First-principles data

compound  case  theory  remark  result
α-cristobalite SiO2(101) with 4.9 Q³ silanols/nm²  C atom (in CH3F4W; bonded to 3 H and W) of the adsorbed product of the step O-WF5* + AlMe3 → O-WMeF4* + AlMe2F (earlier: WF6 binds at O-H and loses F as HF), θ = 0.61 nm⁻²  HSE06 ΔSCF on r2SCAN+rVV10 geometries  not checked against measurements; the product may have lower forms  C 1s binding energy shift relative to C bonded to 3 H and Al in gas-phase trimethylaluminum 0.53 eV
pristine (101) facet of anatase TiO2  C atom (bonded to H and 2 C) of intact adsorbed pyrrole, θ = 0.86 nm⁻²  PBEsol ΔSCF on r2SCAN+rVV10 geometries  not checked against measurements  core-level C 1s binding-energy shift (relative to C bonded to H and 2 C in gaseous pyrrole) -0.48 eV
clean (111) surface of copper  C atom (bonded to H and 2 C; one of 5 alike) of intact adsorbed PhSH, θ = 1.14 nm⁻²  PBEsol ΔSCF on r2SCAN+rVV10 geometries  not checked against measurements  core-level C 1s binding-energy shift (relative to C bonded to H and 2 C in gaseous PhSH, a mean over 5 such atoms, after adding the adsorbate-free surface's work function) -0.89 eV
clean Cu2O(111) surface  C atom (bonded to 3 H and C; one of 2 alike) of intact adsorbed iPrOH, θ = 0.81 nm⁻²  r2SCAN ΔSCF on r2SCAN+rVV10 geometries  not checked against measurements; another termination may be more stable; the surface is metastable, as it has a lower form; includes a rearrangement of the slab  core-level C 1s binding-energy shift relative to C bonded to 3 H and C in gaseous iPrOH, a mean over 2 such atoms -0.36 eV; initial-state part of the C 1s shift (relative to C bonded to 3 H and C in gaseous iPrOH, a mean over 2 such atoms) 1.23 eV; final-state (screening) part of the C 1s shift (relative to C bonded to 3 H and C in gaseous iPrOH, a mean over 2 such atoms) -1.59 eV
clean monoclinic ZrO2(-111) surface  C atom (bonded to H and 2 C; one of 3 alike) of intact adsorbed pyridine, θ = 0.75 nm⁻²  r2SCAN ΔSCF on r2SCAN+rVV10 geometries  not checked against measurements  ΔE_B(C 1s) vs. C bonded to H and 2 C in pyridine gas, averaged over 3 such atoms 0.01 eV; initial-state part of the C 1s shift (relative to C bonded to H and 2 C in gaseous pyridine, a mean over 3 such atoms) 1.14 eV; final-state (screening) part of the C 1s shift (relative to C bonded to H and 2 C in gaseous pyridine, a mean over 3 such atoms) -1.13 eV
gaseous butane  C atom (bonded to 3 H and C; one of 2 alike), isolated, in vacuum  CCSD(T) with a fixed core hole on r2SCAN+rVV10 geometries  -  C 1s XPS peak shift in binding energy, referenced to C with 4 bonded H neighbours in CH4 vapour -0.35 eV
pristine (010) facet of β-phase Ga2O3  C atom (bonded to H and 2 C; one of 5 alike) of intact adsorbed aniline, θ = 0.73 nm⁻²  r2SCAN ΔSCF on r2SCAN+rVV10 geometries  not checked against measurements; the surface is metastable, as it has a lower form  C 1s core-level shift (CLS) vs. C bonded to H and 2 C in gas-phase aniline, averaged over 5 such atoms 1.08 eV; initial-state part of the C 1s shift (relative to C bonded to H and 2 C in gaseous aniline, a mean over 5 such atoms) 2.14 eV; final-state (screening) part of the C 1s shift (relative to C bonded to H and 2 C in gaseous aniline, a mean over 5 such atoms) -1.06 eV
clean (111) surface of aluminum  C atom (in C2H5; bonded to 3 H and C; one of 2 alike) of the adsorbed product of the step ZnEt* → Zn* + Et* (earlier: ZnEt2 dissociates at its bond to Et), θ = 0.91 nm⁻²  PBEsol ΔSCF on r2SCAN+rVV10 geometries  not checked against measurements; the product may have lower forms  ΔBE (C 1s, adsorbate-free surface WF added) vs. C bonded to 3 H and C in DEZn gas -1.79 eV
clean (111) surface of iridium  C atom (in C8H20N2Si; bonded to 3 H and C; one of 6 alike) of reacted SiH2(NHtBu)2 (split into C8H20N2Si (on Ir) and 2 × H (on Ir)), θ = 0.63 nm⁻²  PBEsol ΔSCF on r2SCAN+rVV10 geometries  not checked against measurements; other products may be lower; the hole is probably overscreened in this small cell; a charge-transfer final state, so the main line may lie higher  core-level C 1s binding-energy shift (relative to C bonded to 3 H and C in gaseous SiH2(NHtBu)2, after adding the adsorbate-free surface's work function) 0.16 eV
clean (11-20) surface of the 4H polytype of SiC  C atom (bonded to 2 H, O and C) of intact adsorbed EtOH, θ = 0.93 nm⁻²  r2SCAN ΔSCF on r2SCAN+rVV10 geometries  not checked against measurements; at best metastable, as a reacted form is lower; less sure, as electrons probably drifted into a level that the hole pulls down  C 1s binding energy shift relative to gas-phase C2H5OH (C bonded to 2 H, O and C) -0.07 eV; final-state (screening) part of the C 1s shift (relative to C bonded to 2 H, O and C in gaseous EtOH) -1.75 eV
clean (110) surface of molybdenum  C atom (bonded to H, 2 C and Ru, and to Mo of the surface) of intact adsorbed Ru(EtCp)2, θ = 0.89 nm⁻²  PBEsol ΔSCF on r2SCAN+rVV10 geometries  not checked against measurements; partly dissociated, with a bond stretched by over 18%  carbon 1s core-electron binding energy plus the adsorbate-free surface's work function, relative to C bonded to H, 2 C and Ru in gas-phase bis(ethylcyclopentadienyl)ruthenium(II) (1.43, 1.43 and 2.18 Å from its heavy neighbours) -0.89 eV
bare β-Si3N4(10-10)  C atom (in CH3; bonded to 3 H, and to Si of the surface; one of 2 alike) of reacted InMe3 (split into CH3In (on N) and 2 × CH3 (on Si)), coverage 0.76 per nm²  r2SCAN ΔSCF on r2SCAN+rVV10 geometries  not checked against measurements; other products may be lower  C 1s BE shift relative to C coordinated to 3 H and one In in trimethylindium (TMI) vapor 0.99 eV; initial-state term of the C 1s BE shift, ref. C bonded to 3 H and In in gaseous InMe3 1.57 eV; screening part of the carbon 1s chemical shift, ref. C bound to 3 H and In in gaseous TMIn -0.58 eV
clean monoclinic HfO2(-111) surface  C atom (bonded to 3 H and C; one of 3 alike) of intact adsorbed dicobalt hexacarbonyl tert-butylacetylene, θ = 0.76 nm⁻²  HSE06 ΔSCF on r2SCAN+rVV10 geometries  not checked against measurements; at best metastable, as a reacted form is lower  core-level C 1s binding-energy shift (relative to C bonded to 3 H and C in gaseous CCTBA) -0.96 eV
SiO2 on the polar faces of 4H-SiC (model 4)  C atom (bonded to 1 H at 1.08 Å and 3 C at 1.62 to 1.66 Å; 1.2 Å from the defect's centre; 0.9 Å into the 4H-SiC from the interface at the Si face (0001) of 4H-SiC) at a regular C-C bond with added 2 F (charge -2; 0.2 Å into the amorphous SiO2 from the interface at the Si face (0001) of 4H-SiC) in a stack  r2SCAN ΔSCF on HSE06 geometries  atoms' shifts narrowly missed their lab check; one small model of the interface; the passivant doesn't stay bonded at the defect  C 1s CLS vs. the mean BE inside defect-free 4H-SiC 1.42 eV
bare Ru(0001)  C atom (in C14H18Ru; bonded to 3 C) of reacted Ru(EtCp)2 (rearranged), coverage 0.99 per nm²  PBEsol ΔSCF on r2SCAN+rVV10 geometries  not checked against measurements; other products may be lower  core-level C 1s binding-energy shift (relative to C bonded to 3 C and Ru in gaseous Ru(EtCp)2, after adding the adsorbate-free surface's work function) -0.69 eV
clean GaN(10-10) surface  C atom (bonded to 3 H, and to Ga of the surface) of intact adsorbed AlMe3, θ = 1.01 nm⁻²  HSE06 ΔSCF on r2SCAN+rVV10 geometries  not checked against measurements; partly dissociated, with a bond stretched by over 18%; at best metastable, as a reacted form is lower  C 1s binding energy shift relative to C bonded to 3 H and Al in gas-phase trimethylaluminum -0.24 eV